Relaxed structures from a DFT study of OH adsorbed on AlN(10-10), with one NH2 on each top Al and one H on each top N

They can include metastable forms and reference structures, such as a clean host or a free molecule. Learned potentials proposed many of the starting structures, and made any amorphous part.

A slab (Al48H37N60O, net moment 1 μB), relaxed in r2SCAN+rVV10 with the first 72 atoms held:
146
Lattice="10.556 0 0 -4.6852 8.7729 0 0 0 31" pbc="T T F"
H 1.182 0.505 5
H 3.92 1.971 5
H 6.657 3.428 5
H -1.161 4.895 5
H 1.577 6.352 5
H 4.315 7.818 5
H 2.739 0.37 5.476
H 5.476 1.83 5.475
H 8.215 3.294 5.476
H 0.396 4.754 5.475
H 3.135 6.218 5.476
H 5.872 7.679 5.476
N 1.778 0.233 5.77
N 4.515 1.695 5.77
N 7.253 3.156 5.771
N -0.566 4.62 5.77
N 2.173 6.081 5.771
N 4.91 7.544 5.77
H 8.093 1.277 6.665
H 0.274 2.738 6.665
H 3.012 4.201 6.665
H 5.75 5.662 6.665
H -2.068 7.125 6.665
H 0.67 8.586 6.665
Al 1.391 0.721 7.49
Al 4.128 2.183 7.49
Al 6.866 3.645 7.49
Al -0.952 5.107 7.49
Al 1.786 6.569 7.49
Al 4.524 8.031 7.49
N 8.298 0.921 7.607
N 0.48 2.384 7.607
N 3.218 3.846 7.607
N 5.955 5.308 7.607
N -1.863 6.77 7.607
N 0.875 8.232 7.607
N 3.023 0.95 8.423
N 5.761 2.412 8.423
N -2.057 3.875 8.423
N 0.681 5.337 8.423
N 3.418 6.799 8.423
N -4.4 8.261 8.423
Al 6.633 0.752 8.457
Al 9.371 2.214 8.457
Al 1.553 3.676 8.457
Al 4.29 5.138 8.457
Al 7.028 6.6 8.457
Al -0.79 8.062 8.457
Al 0.003 0.001 10.213
N 6.924 0.212 10.232
Al 2.741 1.463 10.213
N -0.894 1.674 10.232
Al 5.479 2.925 10.213
N 1.843 3.136 10.232
Al -2.339 4.387 10.213
N 4.581 4.598 10.232
Al 0.398 5.849 10.213
N -3.237 6.06 10.232
Al 3.136 7.311 10.213
N -0.499 7.522 10.232
Al 5.278 0.001 11.131
N 1.648 0.213 11.116
Al 8.016 1.463 11.131
N 4.386 1.676 11.116
Al 0.198 2.925 11.131
N 7.124 3.138 11.116
Al 2.936 4.387 11.131
N -0.695 4.6 11.116
Al 5.673 5.849 11.131
N 2.043 6.062 11.116
Al -2.145 7.311 11.131
N 4.781 7.524 11.116
Al 1.368 0.729 12.906
N 8.296 0.945 12.923
Al 4.11 2.194 12.906
N 0.474 2.402 12.915
Al 6.843 3.654 12.91
N 3.218 3.868 12.915
Al -0.976 5.117 12.903
N 5.949 5.33 12.924
Al 1.768 6.584 12.903
N -1.87 6.79 12.921
Al 4.506 8.044 12.911
N 0.876 8.258 12.92
Al 6.65 0.739 13.826
N 3.016 0.941 13.793
Al -1.165 2.19 13.827
N 5.747 2.409 13.817
Al 1.569 3.652 13.798
N -2.063 3.863 13.802
Al 4.304 5.115 13.827
N 0.676 5.327 13.792
Al 7.039 6.583 13.827
N 3.414 6.791 13.806
Al -0.774 8.044 13.814
N -4.407 8.26 13.822
Al 0.005 0.02 15.615
N 6.945 0.225 15.613
Al 2.732 1.464 15.572
N -0.871 1.683 15.63
Al 5.454 2.942 15.608
N 1.849 3.127 15.578
Al 8.192 4.407 15.575
N 4.558 4.598 15.63
Al 0.38 5.878 15.559
N 7.309 6.061 15.614
Al 3.131 7.342 15.579
N -0.489 7.527 15.598
N 1.669 0.186 16.444
N 4.386 1.65 16.43
N 7.133 3.111 16.421
N -0.69 4.59 16.408
N 2.044 6.055 16.416
N 4.79 7.498 16.441
Al 0.223 2.949 16.504
Al 2.903 4.376 16.506
Al -2.121 7.284 16.533
Al 0.617 8.761 16.528
Al 8.043 1.461 16.555
Al 5.681 5.821 16.556
H 6.916 3.512 17.348
H -0.921 4.966 17.341
H 1.748 0.486 17.436
H 4.13 1.775 17.426
H 1.805 6.402 17.354
H 4.583 7.84 17.388
N 5.971 5.213 18.24
N -1.77 6.689 18.234
N 8.447 0.987 18.279
N 0.637 2.736 18.303
N 2.863 3.955 18.311
N 0.961 8.267 18.256
H 9.39 1.172 18.606
H -0.844 6.968 18.552
H 1.912 8.38 18.59
H 1.378 2.088 18.687
H 3.023 3.006 18.717
O 2.826 1.297 18.833
H 6.796 5.44 18.776
H 5.23 4.91 18.857
H 7.822 1.236 19.036
H 0.175 3.254 19.041
H 2.649 4.629 19.037
H -2.408 6.994 18.961
H 0.34 8.67 18.95
H 2.94 0.858 19.679

A slab (Al48H37N60O, net moment 1 μB), relaxed in r2SCAN+rVV10 with the first 72 atoms held:
146
Lattice="10.556 0 0 -4.6852 8.7729 0 0 0 31" pbc="T T F"
H 1.182 0.505 5
H 3.92 1.971 5
H 6.657 3.428 5
H -1.161 4.895 5
H 1.577 6.352 5
H 4.315 7.818 5
H 2.739 0.37 5.476
H 5.476 1.83 5.475
H 8.215 3.294 5.476
H 0.396 4.754 5.475
H 3.135 6.218 5.476
H 5.872 7.679 5.476
N 1.778 0.233 5.77
N 4.515 1.695 5.77
N 7.253 3.156 5.771
N -0.566 4.62 5.77
N 2.173 6.081 5.771
N 4.91 7.544 5.77
H 8.093 1.277 6.665
H 0.274 2.738 6.665
H 3.012 4.201 6.665
H 5.75 5.662 6.665
H -2.068 7.125 6.665
H 0.67 8.586 6.665
Al 1.391 0.721 7.49
Al 4.128 2.183 7.49
Al 6.866 3.645 7.49
Al -0.952 5.107 7.49
Al 1.786 6.569 7.49
Al 4.524 8.031 7.49
N 8.298 0.921 7.607
N 0.48 2.384 7.607
N 3.218 3.846 7.607
N 5.955 5.308 7.607
N -1.863 6.77 7.607
N 0.875 8.232 7.607
N 3.023 0.95 8.423
N 5.761 2.412 8.423
N -2.057 3.875 8.423
N 0.681 5.337 8.423
N 3.418 6.799 8.423
N -4.4 8.261 8.423
Al 6.633 0.752 8.457
Al 9.371 2.214 8.457
Al 1.553 3.676 8.457
Al 4.29 5.138 8.457
Al 7.028 6.6 8.457
Al -0.79 8.062 8.457
Al 0.003 0.001 10.213
N 6.924 0.212 10.232
Al 2.741 1.463 10.213
N -0.894 1.674 10.232
Al 5.479 2.925 10.213
N 1.843 3.136 10.232
Al -2.339 4.387 10.213
N 4.581 4.598 10.232
Al 0.398 5.849 10.213
N -3.237 6.06 10.232
Al 3.136 7.311 10.213
N -0.499 7.522 10.232
Al 5.278 0.001 11.131
N 1.648 0.213 11.116
Al 8.016 1.463 11.131
N 4.386 1.676 11.116
Al 0.198 2.925 11.131
N 7.124 3.138 11.116
Al 2.936 4.387 11.131
N -0.695 4.6 11.116
Al 5.673 5.849 11.131
N 2.043 6.062 11.116
Al -2.145 7.311 11.131
N 4.781 7.524 11.116
Al 1.373 0.735 12.903
N 8.29 0.942 12.92
Al 4.111 2.195 12.911
N 0.481 2.409 12.92
Al 6.844 3.653 12.907
N 3.216 3.87 12.923
Al -0.971 5.118 12.906
N 5.949 5.326 12.915
Al 1.762 6.578 12.91
N -1.863 6.793 12.915
Al 4.5 8.041 12.903
N 0.868 8.255 12.924
Al 6.644 0.734 13.827
N 3.019 0.942 13.806
Al -1.169 2.195 13.814
N 5.754 2.412 13.822
Al 1.57 3.663 13.826
N -2.064 3.865 13.793
Al 4.31 5.114 13.827
N 0.666 5.334 13.817
Al -3.511 6.576 13.798
N 3.412 6.788 13.802
Al -0.776 8.039 13.827
N -4.404 8.251 13.792
Al -0.015 0.03 15.559
N 6.914 0.213 15.614
Al 2.736 1.493 15.578
N -0.884 1.679 15.598
Al 5.481 2.944 15.615
N 1.865 3.149 15.613
Al 8.208 4.388 15.572
N 4.605 4.608 15.63
Al 0.373 5.866 15.607
N -3.231 6.051 15.578
Al 3.111 7.331 15.575
N -0.522 7.522 15.63
N 1.649 0.206 16.416
N 4.395 1.649 16.441
N 7.144 3.11 16.444
N -0.695 4.574 16.43
N 2.053 6.035 16.421
N 4.785 7.515 16.408
Al 8.04 1.436 16.533
Al 0.222 2.913 16.528
Al 5.699 5.873 16.504
Al -2.177 7.301 16.505
Al 2.962 4.385 16.554
Al 0.601 8.745 16.556
H 1.836 6.435 17.348
H 4.554 7.89 17.342
H 1.41 0.554 17.353
H 4.188 1.992 17.388
H 7.222 3.411 17.436
H -0.95 4.699 17.426
N 8.389 0.843 18.235
N 0.892 8.137 18.24
N 0.566 2.418 18.256
N 3.365 3.911 18.279
N 6.113 5.662 18.303
N -2.215 6.88 18.312
H 9.316 1.119 18.553
H 1.517 2.53 18.59
H 4.307 4.101 18.606
H 6.854 5.016 18.687
H -2.056 5.929 18.718
O -2.249 4.227 18.835
H 1.72 8.364 18.772
H -0.054 2.823 18.949
H 0.155 7.835 18.859
H 7.752 1.15 18.961
H 2.739 4.158 19.035
H 5.648 6.179 19.041
H -2.425 7.554 19.037
H 8.418 3.79 19.682

A slab (Al48H37N60O, net moment 1 μB), relaxed in r2SCAN+rVV10 with the first 72 atoms held:
146
Lattice="10.556 0 0 -4.6852 8.7729 0 0 0 31" pbc="T T F"
H 1.182 0.505 5
H 3.92 1.971 5
H 6.657 3.428 5
H -1.161 4.895 5
H 1.577 6.352 5
H 4.315 7.818 5
H 2.739 0.37 5.476
H 5.476 1.83 5.475
H 8.215 3.294 5.476
H 0.396 4.754 5.475
H 3.135 6.218 5.476
H 5.872 7.679 5.476
N 1.778 0.233 5.77
N 4.515 1.695 5.77
N 7.253 3.156 5.771
N -0.566 4.62 5.77
N 2.173 6.081 5.771
N 4.91 7.544 5.77
H 8.093 1.277 6.665
H 0.274 2.738 6.665
H 3.012 4.201 6.665
H 5.75 5.662 6.665
H -2.068 7.125 6.665
H 0.67 8.586 6.665
Al 1.391 0.721 7.49
Al 4.128 2.183 7.49
Al 6.866 3.645 7.49
Al -0.952 5.107 7.49
Al 1.786 6.569 7.49
Al 4.524 8.031 7.49
N 8.298 0.921 7.607
N 0.48 2.384 7.607
N 3.218 3.846 7.607
N 5.955 5.308 7.607
N -1.863 6.77 7.607
N 0.875 8.232 7.607
N 3.023 0.95 8.423
N 5.761 2.412 8.423
N -2.057 3.875 8.423
N 0.681 5.337 8.423
N 3.418 6.799 8.423
N -4.4 8.261 8.423
Al 6.633 0.752 8.457
Al 9.371 2.214 8.457
Al 1.553 3.676 8.457
Al 4.29 5.138 8.457
Al 7.028 6.6 8.457
Al -0.79 8.062 8.457
Al 0.003 0.001 10.213
N 6.924 0.212 10.232
Al 2.741 1.463 10.213
N -0.894 1.674 10.232
Al 5.479 2.925 10.213
N 1.843 3.136 10.232
Al -2.339 4.387 10.213
N 4.581 4.598 10.232
Al 0.398 5.849 10.213
N -3.237 6.06 10.232
Al 3.136 7.311 10.213
N -0.499 7.522 10.232
Al 5.278 0.001 11.131
N 1.648 0.213 11.116
Al 8.016 1.463 11.131
N 4.386 1.676 11.116
Al 0.198 2.925 11.131
N 7.124 3.138 11.116
Al 2.936 4.387 11.131
N -0.695 4.6 11.116
Al 5.673 5.849 11.131
N 2.043 6.062 11.116
Al -2.145 7.311 11.131
N 4.781 7.524 11.116
Al 1.374 0.725 12.908
N 8.285 0.943 12.922
Al 4.107 2.19 12.903
N 0.476 2.398 12.918
Al 6.847 3.665 12.901
N 3.214 3.866 12.92
Al -0.972 5.123 12.9
N 5.956 5.341 12.926
Al 1.762 6.583 12.902
N -1.864 6.795 12.923
Al 4.502 8.047 12.905
N 0.865 8.251 12.918
Al 6.629 0.726 13.828
N 3.02 0.936 13.807
Al 9.382 2.195 13.809
N 5.755 2.41 13.788
Al 1.568 3.644 13.818
N -2.062 3.874 13.8
Al 4.304 5.127 13.812
N 0.681 5.318 13.791
N 3.407 6.801 13.81
N 6.146 8.256 13.81
Al -3.498 6.589 13.853
Al -0.769 8.03 13.85
Al 5.462 2.965 15.547
Al -0.006 0.014 15.58
N 6.885 0.226 15.627
Al 2.747 1.468 15.58
N 9.651 1.663 15.601
N 1.84 3.113 15.614
Al -2.344 4.46 15.567
N 4.572 4.612 15.598
Al 0.378 5.864 15.555
N -3.221 6.108 15.649
Al 3.094 7.359 15.574
N -0.473 7.506 15.625
N 1.638 0.206 16.447
N 4.417 1.705 16.421
N 7.127 3.159 16.389
N -0.664 4.554 16.413
N 2.052 6.034 16.404
N 4.771 7.517 16.446
Al 7.986 1.489 16.454
Al 0.197 2.888 16.527
Al 2.94 4.36 16.514
Al 5.687 5.832 16.526
Al 0.519 8.754 16.722
Al -2.027 7.359 16.77
H 6.92 3.527 17.326
H -0.896 4.957 17.337
H 1.524 0.554 17.398
H 4.177 2.065 17.352
H 1.837 6.274 17.371
H 4.633 7.796 17.418
O -0.897 8.499 17.996
N 5.733 5.177 18.243
N 8.163 1.244 18.305
N 0.268 2.449 18.325
N 3.072 3.862 18.28
H -2.806 5.511 18.339
N -2.126 6.258 18.273
N 1.649 8.421 18.309
H 2.497 7.876 18.399
H 5.051 4.473 18.497
H 2.261 3.334 18.586
H -0.647 7.92 18.717
H 9.045 1.016 18.755
H 0.904 1.832 18.81
H 7.634 1.841 18.929
H -0.046 3.144 18.99
H 3.228 4.574 18.983
H 5.953 5.731 19.058
H -2.019 6.632 19.207
H 1.329 8.642 19.246

A slab (Al48H37N60O, net moment 1 μB), relaxed in r2SCAN+rVV10 with the first 72 atoms held:
146
Lattice="10.556 0 0 -4.6852 8.7729 0 0 0 31" pbc="T T F"
H 1.182 0.505 5
H 3.92 1.971 5
H 6.657 3.428 5
H -1.161 4.895 5
H 1.577 6.352 5
H 4.315 7.818 5
H 2.739 0.37 5.476
H 5.476 1.83 5.475
H 8.215 3.294 5.476
H 0.396 4.754 5.475
H 3.135 6.218 5.476
H 5.872 7.679 5.476
N 1.778 0.233 5.77
N 4.515 1.695 5.77
N 7.253 3.156 5.771
N -0.566 4.62 5.77
N 2.173 6.081 5.771
N 4.91 7.544 5.77
H 8.093 1.277 6.665
H 0.274 2.738 6.665
H 3.012 4.201 6.665
H 5.75 5.662 6.665
H -2.068 7.125 6.665
H 0.67 8.586 6.665
Al 1.391 0.721 7.49
Al 4.128 2.183 7.49
Al 6.866 3.645 7.49
Al -0.952 5.107 7.49
Al 1.786 6.569 7.49
Al 4.524 8.031 7.49
N 8.298 0.921 7.607
N 0.48 2.384 7.607
N 3.218 3.846 7.607
N 5.955 5.308 7.607
N -1.863 6.77 7.607
N 0.875 8.232 7.607
N 3.023 0.95 8.423
N 5.761 2.412 8.423
N -2.057 3.875 8.423
N 0.681 5.337 8.423
N 3.418 6.799 8.423
N -4.4 8.261 8.423
Al 6.633 0.752 8.457
Al 9.371 2.214 8.457
Al 1.553 3.676 8.457
Al 4.29 5.138 8.457
Al 7.028 6.6 8.457
Al -0.79 8.062 8.457
Al 0.003 0.001 10.213
N 6.924 0.212 10.232
Al 2.741 1.463 10.213
N -0.894 1.674 10.232
Al 5.479 2.925 10.213
N 1.843 3.136 10.232
Al -2.339 4.387 10.213
N 4.581 4.598 10.232
Al 0.398 5.849 10.213
N -3.237 6.06 10.232
Al 3.136 7.311 10.213
N -0.499 7.522 10.232
Al 5.278 0.001 11.131
N 1.648 0.213 11.116
Al 8.016 1.463 11.131
N 4.386 1.676 11.116
Al 0.198 2.925 11.131
N 7.124 3.138 11.116
Al 2.936 4.387 11.131
N -0.695 4.6 11.116
Al 5.673 5.849 11.131
N 2.043 6.062 11.116
Al -2.145 7.311 11.131
N 4.781 7.524 11.116
Al 1.368 0.731 12.906
N 8.296 0.946 12.923
Al 4.109 2.193 12.908
N 0.477 2.406 12.924
Al 6.849 3.65 12.913
N 3.209 3.864 12.915
Al -0.975 5.117 12.908
N 5.956 5.329 12.916
Al 1.765 6.582 12.903
N -1.866 6.795 12.924
Al 4.504 8.046 12.904
N 0.87 8.254 12.922
Al 6.647 0.742 13.823
N 3.014 0.943 13.811
Al -1.176 2.205 13.83
N 5.743 2.403 13.801
Al 1.569 3.654 13.819
N -2.06 3.88 13.802
Al 4.309 5.11 13.796
N 0.678 5.329 13.806
Al -3.51 6.573 13.823
N 3.413 6.787 13.796
Al -0.775 8.042 13.822
N -4.404 8.25 13.804
Al 10.539 0.028 15.574
N 6.926 0.215 15.609
Al 2.728 1.478 15.581
N -0.877 1.684 15.617
Al 5.538 2.943 15.613
N 1.866 3.145 15.628
Al 8.161 4.359 15.613
N 4.587 4.588 15.575
Al 0.377 5.869 15.574
N 7.308 6.061 15.627
Al 3.121 7.346 15.562
N -0.505 7.524 15.621
N 1.651 0.19 16.439
N 4.39 1.653 16.434
N -0.688 4.585 16.415
N 2.054 6.043 16.428
N 4.789 7.498 16.411
Al 8.001 1.515 16.548
Al 0.214 2.92 16.537
N 7.126 3.133 16.461
Al 2.973 4.401 16.482
Al 5.658 5.82 16.483
Al -2.142 7.286 16.54
Al 0.619 8.752 16.529
H 4.537 7.878 17.335
H 1.438 0.555 17.375
H 4.266 1.906 17.413
H -0.868 4.877 17.379
H 1.833 6.426 17.357
N 8.43 0.86 18.234
H 7.663 3.644 18.241
N 0.581 2.481 18.283
N 3.417 4.191 18.303
N 5.56 5.492 18.338
N -1.89 6.778 18.301
N 0.972 8.243 18.256
H 9.403 1.021 18.483
H 1.498 2.708 18.649
H 1.915 8.457 18.573
H 4.032 3.515 18.733
H -0.941 6.876 18.65
H 6.143 4.821 18.848
H -2.341 4.941 18.884
H 7.904 1.269 19.001
H -0.097 2.747 18.99
H 2.938 4.699 19.038
H 5.158 6.168 18.976
H -2.501 7.181 19.003
H 0.341 8.44 19.021
O 7.918 4.033 19.113
